DFT results

PBEsol ΔSCF on HSE06 geometries run on amorphous HfO₂ film on amorphous SiO₂, Si atom (bonded to 4 O at 1.59 to 1.72 Å; 3.8 Å from the defect's centre; 1.7 Å into the amorphous SiO2 from the interface) at an O vacancy with added H (charge +3; 0.9 Å into the amorphous HfO2 from the interface) in a stack (remark: atoms' shifts narrowly missed their lab check; one small model of the interface; includes a wider rearrangement of the stack; atoms move off their sites; the passivant doesn't stay bonded at the defect; the frozen core made Si's shifts 12% too large in test molecules) finished: Si 2p BE shift (reference: mean peak position inside the amorphous SiO₂, defect absent) = 1.29 eV, silicon 2p chemical shift excluding final-state screening, referred to the average photoemission line inside the amorphous SiO₂ film without the defect = 1.45 eV, screening contribution to the Si 2p binding-energy shift with respect to the average inside the a-SiO₂ without the defect = -0.16 eV
PBEsol ΔSCF on HSE06 geometries run on HfO₂ on Si(001) with an interfacial SiO₂ layer, Si atom (bonded to 4 O at 1.61 to 1.63 Å; 3.0 Å from the defect's centre; 1.1 Å into the amorphous SiO2 from the SiO2/HfO2 interface nearest the channel's upper face) at an O vacancy (charge 0; 0.9 Å into the amorphous SiO2 from the SiO2/HfO2 interface nearest the channel's upper face) in a stack (remark: atoms' shifts narrowly missed their lab check; one small model of the interface; includes a wider rearrangement of the stack; its carriers may lie in a trap of the stack's own; atoms move off their sites; a lower structure may be missing; the frozen core made Si's shifts 12% too large in test molecules; not converged with the cell's size) finished: Si 2p CLS vs. the same atom with the defect absent = 0.18 eV, Si 2p core-level shift in the initial-state approximation, with respect to the same atom in the absence of the defect = 0.12 eV
r²SCAN ΔSCF on HSE06 geometries run on SiO2 on Si(001), Si atom (bonded to 3 Si at 2.34 to 2.40 Å and 1 As at 2.39 Å; bonded to the added As; 1.9 Å into the Si from the interface) at a Si dangling bond (backed by three Si, a model of the Pb1 centre) with As in place of the Si (charge 0; 0.5 Å into the Si from the interface) in a stack (remark: atoms' shifts narrowly missed their lab check; one small model of the interface; the frozen core made Si's shifts 12% too large in test molecules) finished: Si 2p CLS vs. the same atom with the defect absent = 0.27 eV
PBEsol ΔSCF on HSE06 geometries run on nitrided SiO2 on 4H-SiC(11-20), Si atom (bonded to 1 O at 1.64 Å, 2 N at 1.76 to 1.77 Å and 1 C at 1.85 Å; 3.5 Å from the defect's centre; 0.8 Å into the 4H-SiC from the interface) at interstitial H (charge -1; 3.8 Å into the 4H-SiC from the interface) in a stack (remark: atoms' shifts narrowly missed their lab check; one small model of the interface; the frozen core made Si's shifts 12% too large in test molecules) finished: Si 2p XPS chemical shift from the mean binding energy in the defect-free 4H-SiC interior = 0.63 eV, initial-state contribution to the Si 2p core-level shift relative to the mean line position inside defect-free 4H-SiC = 0.13 eV, Si 2p final-state shift with respect to the mean line in the interior of pristine 4H-SiC = 0.50 eV